{"formula": "CaMg3Cu", "sg": "Cmmm", "xc": "r²SCAN", "shear modulus [GPa]": 22.6, "Young's modulus [GPa]": 57.2, "Poisson ratio": 0.26, "density [g/cm³]": 2.55, "hydrostatic bulk modulus [GPa]": 40.1, "universal anisotropy index": 1.9}
{"formula": "Pt3MgCa3", "sg": "Cmcm", "xc": "r²SCAN", "volume [Å³ per atom]": 22.4}
{"formula": "Mo3Zr4", "sg": "P6/mmm", "xc": "r²SCAN", "interband ε2 (3 eV)": 21, "interband ε2 (5 eV)": 8.3}
{"formula": "Mg2Pt2In", "sg": "Immm", "xc": "r²SCAN", "mean Bader charge (Mg) [e]": 1.61, "mean Bader charge (Pt) [e]": -1.79, "mean Bader charge (In) [e]": 0.38}